Calculated properties

At the LAK on r²SCAN geometries level, a Zn atom (neighbours O at 1.93, 1.97, 2.01 and 2.10 Å; nearest metal Zn at 3.05 Å; 4.52 Å from the defect) at an O vacancy holding one H (charge 0; as H on metal; the missing O was bonded to 2 Ga and 1 Zn; nearest metals Ga at 1.9 Å, Zn at 2.5 Å, Ga at 2.9 Å, Ga at 3.0 Å and In at 3.6 Å) in amorphous InGaZnO4 (remark: a learned potential made the glass; this form is never the stable one in HSE06) shows a Ns↑ − Ns↓ in the atom's PAW sphere of 0.003 electrons, an atomic p spin population (PAW sphere) of 0.003 electrons and a nd↑ − nd↓ in the atom's PAW sphere of 0.002 electrons.